DD-PBE0 on HSE06 geometries predicts that a substitutional Fe impurity at the Y site (Fe_Y) in cubic yttrium sesquioxide (Ia-3) (charge -1, spin 2, on the Y site with 6 O at a mean 2.28 Å, about Ci symmetry, nucleus: Fe with 6 O at 2.22 to 2.31 Å, part of the defect and with the most spin) (remark: transition-metal guests' couplings missed their lab check; the orbital term is left out, and may be large) has an isotropic hyperfine constant a of iron-57 of -22.9 MHz and an anisotropic ⁵⁷Fe hyperfine coupling constant b (A∥ = a + 2b) of -5.42 MHz. DD-PBE0 on HSE06 geometries predicts that Fe on Ga's site next to interstitial H in beta-Ga2O3 (C2/m) (charge 0, spin 2, on the Ga site with 6 O at a mean 2.00 Å, about C1 symmetry, nucleus: Fe with 6 O at 1.99 to 2.30 Å, part of the defect and with the most spin) (remark: transition-metal guests' couplings missed their lab check; the orbital term is left out, and may be large) has an isotropic hyperfine constant a of iron-57 of -20.1 MHz and an anisotropic ⁵⁷Fe hyperfine coupling constant b (A∥ = a + 2b) of 5.91 MHz. r²SCAN on HSE06 geometries gives a substitutional Fe impurity at the Ga site adjacent to a Li interstitial (Fe_Ga–Li_i) in gallium mononitride (charge +1, spin 5/2, about Cs symmetry, nucleus: Fe with 4 N at 1.96 to 1.99 Å, part of the defect and with the most spin) (remark: transition-metal guests' couplings missed their lab check; the orbital term is left out, and may be large) an isotropic hyperfine constant a of iron-57 of -11.1 MHz and an anisotropic ⁵⁷Fe hyperfine coupling constant b (A∥ = a + 2b) of 0.05 MHz.